Computed values

| formula | symmetry | method | E_form [eV atom⁻¹] |
|---|---|---|---|
| Ni3CoTe8 | C2/m | r2SCAN+rVV10 | -0.23 |
| NbCa5N5 | Pbcm, orthorhombic | r²SCAN | -1.27 |